r²SCAN predicts that an H atom (neighbours Zn at 1.61 Å (which has 3 O), Zn at 1.64 Å (2 O); nearest O at 2.93 and 3.04 Å) at an O vacancy holding two H (charge 0; as two H on metals; the missing O was bonded to 3 Zn; nearest metals Zn at 1.6 Å, Zn at 2.1 Å, Zn at 2.3 Å, Zn at 3.1 Å and In at 3.7 Å) in amorphous InGaZnO4 cooled from the melt at 270 K/ps (remark: such values missed their lab check, which had only other elements; a learned potential made the glass) has a ²H quadrupole coupling constant C_Q of 0.102 MHz and a quadrupolar asymmetry of 0.10. HSE06 on r2SCAN geometries gives an H atom (of a hydroxyl; nearest O at 0.973 and 2.08 Å; its O has In at 2.07 Å (which has 6 O), In at 2.21 Å (4 O), In at 2.54 Å (7 O)) at interstitial H (charge -1; as a hydroxyl; nearest metals In at 2.4 Å, In at 2.5 Å, In at 2.8 Å, In at 2.9 Å and In at 2.9 Å) in amorphous In-Ga-Zn-O (In:Ga:Zn = 4:1:1) (remark: such values missed their lab check, which had only other elements; a learned potential made the glass; it may ionize in a larger cell; metals trap two of the electrons, and in HSE06 such forms are almost never as stable as charge +1; includes a lasting rearrangement of the glass) a ²H quadrupole coupling constant C_Q of 0.275 MHz and a quadrupolar asymmetry of 0.07. LAK on r2SCAN geometries gives an H atom (of a hydroxyl; nearest O at 0.993 and 1.76 Å; its O has In at 2.24 Å (which has 6 O), In at 2.39 Å (5 O), In at 2.44 Å (6 O)) at interstitial H (charge -1; as a hydroxyl; nearest metals In at 2.5 Å, In at 2.7 Å, Zn at 2.8 Å, Zn at 2.8 Å and In at 2.9 Å) in amorphous In-Ga-Zn-O (In:Ga:Zn = 2:1:1) (remark: such values missed their lab check, which had only other elements; a learned potential made the glass; the structure isn't a minimum in HSE06; metals trap two of the electrons, and in HSE06 such forms are almost never as stable as charge +1; includes a lasting rearrangement of the glass) a ²H quadrupole coupling constant C_Q of 0.209 MHz and a quadrupolar asymmetry of 0.03. r²SCAN predicts that an H atom (of a hydroxyl; nearest O at 0.981 and 1.89 Å; its O has Ga at 1.90 Å (which has 4 O), Zn at 2.04 Å (4 O)) at interstitial H (charge +1; as a hydroxyl; nearest metals Ga at 2.4 Å, Zn at 2.6 Å, In at 2.6 Å, Ga at 3.1 Å and Ga at 3.5 Å) in amorphous In-Ga-Zn-O (In:Ga:Zn = 1:1:4) (remark: such values missed their lab check, which had only other elements; a learned potential made the glass) has a ²H quadrupole coupling constant C_Q of 0.246 MHz and a quadrupolar asymmetry of 0.04. LAK on r2SCAN geometries predicts that an H atom (of a hydroxyl; nearest O at 0.978 and 1.82 Å; its O has Zn at 2.01 Å (which has 4 O), Zn at 2.05 Å (5 O), In at 2.25 Å (4 O)) at interstitial H (charge -1; as a hydroxyl; nearest metals Zn at 2.3 Å, Ga at 2.5 Å, Zn at 2.6 Å, In at 2.8 Å and Zn at 2.9 Å) in amorphous In-Ga-Zn oxide (In:Ga:Zn = 4:2:3) (remark: such values missed their lab check, which had only other elements; a learned potential made the glass; it may ionize in a larger cell; metals trap two of the electrons, and in HSE06 such forms are almost never as stable as charge +1; includes a lasting rearrangement of the glass) has a ²H quadrupole coupling constant C_Q of 0.253 MHz and a quadrupolar asymmetry of 0.04. HSE06 on r2SCAN geometries gives an H atom (of a hydroxyl; nearest O at 0.968 and 2.60 Å; its O has Ga at 1.91 Å (which has 4 O), Zn at 2.00 Å (4 O)) at interstitial H (charge +1; as a hydroxyl; nearest metals Ga at 2.4 Å, Zn at 2.5 Å, Ga at 3.2 Å, In at 3.3 Å and In at 3.6 Å) in amorphous In-Ga-Zn-O (In:Ga:Zn = 1:1:2) (remark: such values missed their lab check, which had only other elements; a learned potential made the glass) a ²H quadrupole coupling constant C_Q of 0.297 MHz and a quadrupolar asymmetry of 0.06. LAK on r2SCAN geometries gives an H atom (neighbours Zn at 1.62 Å (which has 3 O), Ga at 1.87 Å (5 O); nearest O at 2.42 and 2.45 Å) at interstitial H (charge -1; as H on metal; nearest metals Zn at 1.6 Å, Ga at 1.9 Å, Zn at 2.3 Å, Ga at 2.8 Å and Ga at 3.0 Å) in amorphous In-Ga-Zn-O (In:Ga:Zn = 2:3:1) (remark: such values missed their lab check, which had only other elements; a learned potential made the glass; usually not the lowest form at this charge) a ²H quadrupole coupling constant C_Q of 0.053 MHz and a quadrupolar asymmetry of 0.59. LAK on r2SCAN geometries predicts that an H atom (neighbours Zn at 1.68 Å (which has 3 O), In at 1.96 Å (5 O); nearest O at 2.67 and 2.70 Å) at interstitial H (charge -1; as H on metal; nearest metals Zn at 1.7 Å, In at 2.0 Å, In at 2.8 Å, In at 3.0 Å and Zn at 3.1 Å) in amorphous In-Ga-Zn-O (In:Ga:Zn = 5:1:6) (remark: such values missed their lab check, which had only other elements; a learned potential made the glass; usually not the lowest form at this charge) has a ²H quadrupole coupling constant C_Q of 0.049 MHz and a quadrupolar asymmetry of 0.48.